Simulation summary

Task: estimate the MACE-MPA-0 (machine-learned potential) result for rock salt silicon carbide.
Answer: relative total energy (R3m phase taken as zero) 765.3 meV per atom